gaseous BrF4⁺, singlet, cation of: bromine tetrafluoride; ωB97X-D3(BJ); shortest distance from the central bromine atom to a ligand fluorine atom 1.662 Å; longest Br–F distance from the central atom to a ligand 1.712 Å; smallest ∠(F–Br–F) 87 °; ∠(F–Br–F)_max 169 °
Mg-doped wurtzite ZnO with Mg on 16.7% of cation sites, stress-free, one quasi-random Zn40Mg8O48 cell, lowest unconstrained path found for polarization reversal in 48 formula units; DFT (LDA) (remark: not checked against measurements); polarisation switching barrier 62.9 meV per formula unit
a-InGaZnO4 obtained at a quenching rate of 270 K ps⁻¹, Ga atom (with a share of the trapped electrons; neighbours O at 1.86, 1.95 and 1.98 Å; nearest metal Ga at 2.45 Å; 1.48 Å from the defect) at an O vacancy (charge 0; the missing O was bonded to 1 In and 2 Ga; nearest metals Ga at 1.4 Å, Ga at 1.5 Å, In at 2.3 Å, In at 3.3 Å and In at 3.7 Å); r2SCAN ΔSCF (remark: not checked against measurements; a learned potential made the glass; includes a lasting rearrangement of the glass); XPS chemical shift ΔE_b of the Ga 2p level relative to its mean in the defect-free film 0.08 eV
Si, complex of gold on a lattice site and aluminum on a lattice site (Au_{Si}–Al_{Si}), charge -1, spin 1/2, about Cs symmetry, nucleus: Si with 4 Si at 2.36 Å, 3.82 Å from the atom with the most spin, mean of 2 alike; r2SCAN on HSE06 geometries; N↑ − N↓ in the atom's Voronoi cell 0.032 electrons
Si adatom on FeB-structured HfSi(001) with mixed Hf–Si termination, ideal cut, lowest-energy termination; RPBE (remark: not checked against measurements; this ideal face wouldn't be stable in equilibrium); effective formation energy with chemical potentials set by the stoichiometric bulk crystal at 300 °C -0.38 eV
the reaction C6H6* + O* → cyclo[CCHCHCHCHCH]* + OH* on Ru(0001); optB88-vdW//rev-vdW-DF2 (remark: the same calculation in rev-vdW-DF2 missed its lab check); energy barrier measured from the isolated adsorbed reactants 1.88 eV
vapor-phase BH3 addition to WOCl4 producing WH(BH2O)Cl4; ωB97X-D3(BJ) (remark: a species has a lower, rearranged form); partial charge on the product's tungsten atom (Hirshfeld scheme) 0.61 e; partial charge on the product's boron atom (Hirshfeld scheme) 0.25 e
Mg_Ir substitutional defect in the outermost plane of the stepped Ir(211) facet; RPBE on rescaled rev-vdW-DF2 geometries (remark: the same calculation in rev-vdW-DF2 missed its lab check on pure metals); substitution energy of Mg for Ir relative to bulk Mg and bulk Ir -1.72 eV; ΔE_seg (this site minus the equivalent site at 4.6 Å depth) -1.23 eV
Ce-doped t-Hf0.25Zr0.75O2 (P42/nmc, 3.12% Ce on cation sites), stress-free, one quasi-random Zr24Hf7CeO64 cell; r2SCAN+rVV10 (remark: not checked against measurements); direction-averaged optical permittivity 5.10
reaction Ta(CH3NCH2)(N(CH3)2)* → Ta(N(CH3)2)* + CH3NCH2* on Si-terminated TaSi2(10-12); optB88-vdW//rev-vdW-DF2 (remark: the same calculation in rev-vdW-DF2 missed its lab check; the saddle has no imaginary mode on a rigid slab; the barrier may be too low, as DFT didn't follow the whole path); activation barrier relative to the adsorbed reactant 1.22 eV
polar orthorhombic (Pca21) Hf0.5Zr0.5O2 with Ge on 9.38% of the cation sites, stress-free, one quasi-random Zr15Hf14Ge3O64 cell, uniform polarization reversal through the tetragonal structure; r2SCAN+rVV10 (remark: this method missed its lab check; real films switch at far lower fields); intrinsic coercive field from the maximum slope of the switching path, forward 10.5 MV/cm; intrinsic E_c from the steepest slope of the path (backward) 7.3 MV/cm
α-quartz SiO2 [P3221], Be on Si's site, charge -1, spin 1/2, about C1 symmetry, nucleus: O with 2 Si at 1.62 Å, 2.66 Å from the atom with the most spin; PBEsol on HSE06 geometries; isotropic ¹⁷O HFCC -8.50 MHz; ¹⁷O dipolar hyperfine coupling T (A∥ = a_iso + 2T) -2.55 MHz; ¹⁷O C_Q -5.23 MHz; N↑ − N↓ in the atom's Voronoi cell 0.016 electrons
hexagonal Os [P6_3/mmc], free-standing wire, 0.95 nm across and running along [10-10],, 24 atoms per repeat, 300 K, current along the wire, by projection on atomic spheres; DFT (r2SCAN) (remark: magnetic here, unlike the bulk, perhaps spuriously; functionals differ widely on its moments); ballistic conductance fraction at undercoordinated sites 83.0 %
clean TiN (100) facet, reaction NMe3 → C3H8N* + H* (by C-H scission, on the surface's metal atoms; NMe3 = trimethylamine), 1.16 nm² cell; r2SCAN+rVV10 (remark: this method missed its lab check on barriers); activation energy from the adsorbed state 1.90 eV; transition-state energy relative to the separated reactants 0.78 eV
a free-standing (101) film of 5 cation layers cut from rutile (P42/mnm) TiO2, bare; r2SCAN+rVV10 (remark: not checked against measurements; these methods wrongly put other TiO2 phases below rutile); total energy referenced to the bulk rutile structure (space group P42/mnm) 470.7 meV per cation
aqueous scission of the boron–nitrogen bond in B(OH)2-NHSiH3 (a molecular model for SiBN) by HF in the presence of H3O⁺, 3 further explicit waters, etchant at 1 mol/L, its parts already together, associative path; LC-ωPBE-D3(BJ)/SMD//B3LYP-D4 (remark: this method missed its lab check; the change with temperature is unreliable); log10 of the Eyring rate constant per bond (s⁻¹) at 80 °C and 1 M preassociated etchant 5.4
amorphous HfO2 with 6.7 OH per nm², reaction AlMe3 → AlMe2* + Me* (AlMe3 = trimethylaluminium), 1.19 nm² cell, gas at 10 Pa; transition-state theory on rev-vdW-DF2//r2SCAN+rVV10 (remark: this method missed its lab check on sticking probabilities; one patch of a glass that a learned potential made; with estimated vibrations); decadic logarithm of the rate coefficient in s⁻¹ for reaction out of the adsorbed state at 250 °C 7.2
rutile TiO2 with 1 Zr for Ti in 8 formula units, (001) film at -2% biaxial strain, space group C2/m, the ideal rutile cell's axes a ≤ b; PBEsol on r2SCAN+rVV10 geometries (remark: this method missed its lab check); clamped-ion permittivity ε_∞,a 7.10; high-frequency dielectric constant along b 7.10; ε_∞ (E ∥ c) 8.14
gaseous PS⁻, triplet, anion of: phosphorus monosulfide; ωB97X-D3(BJ); E_ZPE 0.040 eV; harmonic vibrational wavenumber 651 cm⁻¹
amorphous phase of In-Ga-Zn-O with 4:2:3 cation stoichiometry, O atom (neighbours Ga at 1.87 Å (which has 4 O), In at 2.22 Å (6 O), In at 2.32 Å (6 O)), defect-free, quenched sample 1, 1 eV broadening, energy scale calibrated to ZnO's measured peak; LAK with a full core hole on r2SCAN geometries (remark: such values missed their lab check; a learned potential made the glass); oxygen K-edge XAS onset (0.25 Mb cross-section threshold) 531.44 eV; centroid energy of the O K-edge absorption spectrum between 528 and 548 eV 537.81 eV; O K-edge XANES peak energy (peak 1 of 2) 533.0 eV; O K-edge absorption peak energy (2nd of 2 peaks) 536.6 eV
gaseous NiOF⁻, triplet, anion of: fluorooxonickel; ωB97M-V//ωB97X-D3(BJ) (remark: the singlet is spin-contaminated, so the true gap is probably about twice this); singlet–triplet electronic energy gap (E_S − E_T) 0.54 eV
Cs single atom + V_Se(top) in free-standing 1T-PtSe2 monolayer; r2SCAN+rVV10 (remark: not checked against measurements); top-to-bottom penetration barrier (E_b) from the as-landed adsorbed state 5.67 eV; E_b(bottom→top) through the sheet, referenced to the landing site 5.20 eV
hydrogenated amorphous silicon carbonitride (SiCN:H) with 21% H (modelled as Si46N32C26H28), one NH3 molecule; r2SCAN+rVV10 (remark: not checked against measurements; the glass is a bond-switching model; for the intact gas, which may also react with the glass; in some cells one of the path's saddles is unconfirmed, so the barrier may be too low, or a lower path may be missing, or counted from a lower form of the glass); activation energy for permeation, from the gas phase to the top of the easiest path through the glass (median of 5 cells) 1.86 eV; median ZPE-corrected permeation barrier over 5 cells, from the free gas to the highest point of the easiest path through the amorphous network 2.01 eV; median diffusion barrier over 5 cells (highest point on the lowest-barrier path through the glass, relative to the lowest-energy site) 2.45 eV; E_top − E_site for diffusion, ZPE included (highest point of the easiest path through the glass above the lowest-energy site, 5-cell median) 2.46 eV
4H-SiC [P63mc], interstitial Ta, 4H polytype, charge -1; DFT (r2SCAN); mean Bader charge on 3 C atoms at 2.2 Å from the defect centre -2.67 e; mean Bader charge on 3 Si atoms at 2.3 Å from the defect centre 2.56 e; mean Bader charge on 3 C atoms at 2.4 Å from the defect centre -2.59 e; mean Bader charge on 3 Si atoms at 2.4 Å from the defect centre 2.46 e; mean Bader charge on 3 Si atoms at 3.7 Å from the defect centre 2.73 e; mean Bader charge on 3 C atoms at 3.7 Å from the defect centre -2.74 e
gas-phase reaction SiF3(OMe) → SiF2(OMe) + F; PBE0-D3(BJ); bond dissociation enthalpy (BDE) at 298 K 655.7 kJ/mol; reaction entropy at 298 K and 1 bar 153 J/(mol K)
3-layer stack of GaSe in AbbA CaaC AbbA stacking, sites lettered from the bottom, anions in capitals; rev-vdW-DF2 (remark: not checked against measurements); electrostatic potential offset of layer 2 relative to layer 1 (averaged over each layer's atoms, layers labelled from the bottom) 35.9 mV; electrostatic potential offset of layer 3 relative to layer 2 (averaged over each layer's atoms, layers labelled from the bottom) -35.9 mV
the aqueous cleavage of the Si-N bond of Si(NH2)3-NHSiH3 (a cluster model of silicon nitride) by NH3, 3 further explicit waters, etchant at 1 mol/L, associative path; r2SCAN-D4/SMD//B3LYP-D4 (remark: this method missed its lab check; the change with temperature is unreliable; ωB97M-V's Si-N barriers are far below those from measured etch rates); log10 of the Eyring rate constant per bond (s⁻¹) at 80 °C and 1 M etchant -3.0
Cl* on Al/Sc-terminated Al3Sc(111); detailed balance with unit sticking on r2SCAN+rVV10//rev-vdW-DF2 (remark: the same calculation in rev-vdW-DF2 missed its lab check on binding energies); log10 of the desorption rate constant in s⁻¹ at 200 °C -28.9; log10 of the desorption rate constant in s⁻¹ at 300 °C -21.4; log10 of the desorption rate constant in s⁻¹ at 400 °C -16.1
CH2C(C)CCH/RuSi(110) (CsCl-type, Ru/Si-terminated); rev-vdW-DF2; minimum adsorbate–surface C–Si distance 1.79 Å; minimum adsorbate–surface C–Ru distance 2.06 Å; longest intra-adsorbate C-C bond length 1.50 Å; longest intra-adsorbate C-H bond length 1.10 Å
elementary reaction Rh(acac)3(ads) + O(ads) → Rh(CH3C(O)CHC(CH2)O)(acac)2(ads) + OH(ads) on the Rh(111) surface, acac: acetylacetonate; rev-vdW-DF2 (remark: this method missed its lab check; the barrier may be too low, as DFT didn't follow the whole path); energy barrier measured from the isolated adsorbed reactants 1.03 eV
atomic Mo adsorbed on Mo/Si-terminated tetragonal MoSi2(110); RPBE//rev-vdW-DF2 (remark: the same calculation in rev-vdW-DF2 missed its lab check); formation energy relative to Mo(s) 1.80 eV
parallel bilayer of Bi2Se3 on InSe in AbbA CaBcA stacking, sites lettered from the bottom, anions in capitals, strained to a common lattice; rev-vdW-DF2 (remark: not checked against measurements; sensitive to the choice of valence shells); energy relative to AbbA BcAbC stacking -4.09 meV per unit cell; van der Waals gap (distance between facing atomic planes) 2.881 Å